formula	symmetry	functional	calculated band gap [eV]
SO3	P21/c	GW (G₀W₀@r2SCAN)	9.5
monoclinic C<sub>10</sub>H<sub>10</sub>Br<sub>4</sub>	P2<sub>1</sub>/c, monoclinic	HSE	3.8
monoclinic C<sub>17</sub>H<sub>14</sub>ClN<sub>3</sub>O<sub>4</sub>	C2/c, monoclinic	HSE	3.8
tetragonal Cs<sub>2</sub>EuMgSb<sub>2</sub>	P-4m2, tetragonal	r2SCAN+rVV10	0.3